DFT results

| Formula | Case | Method | Remark | Work function [eV] |
|---|---|---|---|---|
| cadmium(II) oxide | (001)-oriented film, with a thickness of about 12 Å | revPBE+D3(BJ) | doubtful | 4.77 |